r²SCAN run on In₁₉Mg₄PbZr₈ (space group Cm) finished: density of states within about 0.4 eV of the Fermi level = 0.429 states/eV per atom
DFT-LDA run on FeGa₂Y₈ (space group C2/m) finished: density of states within about 0.4 eV of the Fermi level = 1.029 states/eV per atom
r²SCAN run on Au₂Nb₅ (space group I4/mmm), neutral interstitial O atom (Oᵢ), calculated in a cell of 35 atoms finished: density of states within about 0.4 eV of the Fermi level = 0.785 states/eV per atom
WC run on AgPdY₂ (space group P4/mmm), neutral missing Y atom (v_Y), calculated in a cell of 32 atoms finished: density of states within about 0.4 eV of the Fermi level = 0.740 states/eV per atom
GGA-PBEsol run on Ti4Nb3MoFe4 (space group P2/m) finished: density of states within about 0.4 eV of the Fermi level = 0.998 states/eV per atom
optPBE-vdW run on SnTi₃ (space group Pm3̄m), Sn-site Al (Al_Sn), on 1 of 8 sublattice sites finished: density of states within about 0.4 eV of the Fermi level = 1.499 states/eV per atom
DFT-LDA run on CSi (space group Cm) finished: density of states within about 0.4 eV of the Fermi level = 0.075 states/eV per atom
rev-vdW-DF2 run on Mo₃NbS₃Se₅ (space group Cm) finished: density of states within about 0.4 eV of the Fermi level = 0.346 states/eV per atom
DFT-LDA run on AlFeMnMo (space group P4mm), Mn-site Ti (Ti_Mn), on 1 of 8 sublattice sites finished: density of states within about 0.4 eV of the Fermi level = 0.772 states/eV per atom
r²SCAN+SOC run on As₂GeSc₆Te₃ (space group P1̄), neutral missing Te atom (v_Te) (site 1 of 2), calculated in a cell of 36 atoms finished: density of states within about 0.4 eV of the Fermi level = 0.434 states/eV per atom
HSE06+D3(BJ) run on ordered SnS₀.₇₅Se₀.₇₅Te₀.₅ (space group Pm) finished: density of states within about 0.4 eV of the Fermi level = 0.136 states/eV per atom
HSEsol run on Mo₄Ta (space group I4/mmm), Mo-site Nb (Nb_Mo) (8-fold site), on 1 of 20 sublattice sites (remark: doubtful: the average over energy may be far from the value at the Fermi level itself, and can even change the other way) finished: density of states within about 0.4 eV of the Fermi level = 0.338 states/eV per atom